Computed values

PBEsol gives ordered ScTe0.75Se0.25 [Cmmm] a density of states within about 0.2 eV of the Fermi level of 0.607 states/eV per atom. PET-MAD-S 1.6 (machine-learned potential) gives AlGa2B2Sb5 [R3m] a lowest optical phonon at the zone centre (negative if imaginary) of 22.12 cm⁻¹.